Task: estimate the PBEsol result for otavite (CdCO3) in R-3c (+1.5% uniaxial strain along [0001]).
Answer: strain energy 0.415 meV atom⁻¹ and uniaxial normal stress (compression negative) 0.838 GPa

Task: estimate the r2SCAN result for fcc aluminium (ε$_{biax}$ = -0.75% in the (001) plane) (remark: doubtful: the k-mesh, or the interpolation on it, may be too coarse).
Answer: strain energy 1.220 meV atom⁻¹ and average in-plane stress (tensile positive) -1.658 GPa

Q: What does PET-OMat-S (machine-learned potential) give for rock-salt CaS in Fm-3m (+1.6% biaxial strain in the (111) plane, other dimensions held)?
A: The strain energy is 4.682 meV atom⁻¹ and the average in-plane stress (tensile positive) is 1.942 GPa.

Task: estimate the PET-OMAD-S+D3(BJ) (machine-learned potential) result for beta-cristobalite SiO2 in I-42d (+2% uniaxial strain along [001]).
Answer: strain energy 1.331 meV atom⁻¹ and uniaxial normal stress (compression negative) 1.492 GPa

Task: estimate the MACE-MPA-0 (machine-learned potential) result for AgAlS2 in P3m1 (+1.5% uniaxial strain along [0001]).
Answer: strain energy 1.697 meV atom⁻¹ and uniaxial normal stress (compression negative) 1.920 GPa

Q: What does PBEsol give for BeZn2S2Se in P3m1 (+3% biaxial strain in the (0001) plane, other dimensions held)?
A: The strain energy is 16.86 meV atom⁻¹ and the average in-plane stress (tensile positive) is 4.726 GPa.

Task: estimate the CHGNet 0.3.0 (machine-learned potential) result for cubic potassium tantalum oxide (ε$_{biax}$ = -3.6% in the (001) plane).
Answer: strain energy 51.51 meV atom⁻¹ and average in-plane stress (tensile positive) -19.11 GPa

Task: estimate the AM05 result for ScAlN$_{2}$ in R$\bar{3}$m, #166 (ε$_{biax}$ = -2.4% in the (0001) plane).
Answer: strain energy 21.38 meV atom⁻¹ and average in-plane stress (tensile positive) -14.90 GPa

Q: What does MACE-MPA-0 (machine-learned potential) give for Zn2SeTe in P-4m2 (-1.2% biaxial strain in the (001) plane)?
A: The strain energy is 1.451 meV atom⁻¹ and the average in-plane stress (tensile positive) is -0.727 GPa.

Task: estimate the PBE result for hexagonal diamond elemental silicon in P6$_{3}$/mmc, #194 (uniaxial strain ε = +1% along [11$\bar{2}$0]).
Answer: strain energy 1.028 meV atom⁻¹ and uniaxial normal stress (compression negative) 1.611 GPa

Q: What does PET-OMat-S (machine-learned potential) give for zinc-blende AlAs in F-43m (-0.5% uniaxial strain along [111])?
A: The strain energy is 0.215 meV atom⁻¹ and the uniaxial normal stress (compression negative) is -0.599 GPa.

Q: What does LAK give for ceria (cerium(IV) oxide) (ε$_{biax}$ = -2% in the (001) plane)?
A: The strain energy is 15.12 meV atom⁻¹ and the average in-plane stress (tensile positive) is -8.276 GPa.

Task: estimate the PET-OMAD-S (machine-learned potential) result for 2H-zinc(II) sulfide (ε$_{biax}$ = +0.75% in the (0001) plane).
Answer: strain energy 1.021 meV atom⁻¹ and average in-plane stress (tensile positive) 1.108 GPa

Q: What does WC give for wurtzite boron monophosphide (-3.6% (11$\bar{2}$0) biaxial strain, out-of-plane dimension fixed)?
A: The strain energy is 48.83 meV atom⁻¹ and the average in-plane stress (tensile positive) is -19.54 GPa.

Q: What does PET-OMAD-S (machine-learned potential) give for AlBAs2 in R3m (-0.75% biaxial strain in the (0001) plane)?
A: The strain energy is 1.143 meV atom⁻¹ and the average in-plane stress (tensile positive) is -1.308 GPa.

Task: estimate the PBEsol result for zinc-blende cadmium(II) sulfide in F$\bar{4}$3m, #216 (+4.5% (001) biaxial strain, out-of-plane dimension fixed).
Answer: strain energy 34.76 meV atom⁻¹ and average in-plane stress (tensile positive) 4.811 GPa